| Compound | Space group | Method | Largest unsigned sphere-projected magnetic moment among copper sites [μB] |
|---|---|---|---|
| RaCuSi<sub>2</sub>O<sub>6</sub> | I4/mmm | HSE | 0.74 |